First-principles data

Formula  Space group  System  Functional  Remark  Smallest HSE06 direct gap between the first and second conduction bands near the band edge (up to 5 eV) [eV]
ordered Mg$_{0.8}$Zn$_{0.2}$O  I4/mmm, no. 139  -  HSE  -  2.39
C  Fd-3m  -  HSE  -  1.71
calcium cadmium oxide (Ca$_{4}$CdO$_{5}$)  I4/m, no. 87  -  HSE  -  2.64
holmium oxide chloride  P4/nmm, no. 129  -  HSE  without spin-orbit coupling  0.15
calcium neodymium gallium oxide (CaNdGa$_{3}$O$_{7}$)  P2$_{1}$, no. 4  -  HSE  without spin-orbit coupling  1.46
Sc2Ge2O7  Fd-3m  carriers: electrons  HSE  -  0.00
BeF$_{2}$H$_{2}$O$_{6}$SSr$_{2}$  C2, no. 5  -  HSE  -  1.27
Ba4Sn3O10  I4/mmm  -  HSE  -  1.36